We ran HSE06@PBE on Sn2Ge3Te5 (space group C2/m) and found that its theoretical smallest direct gap is 0.426 eV.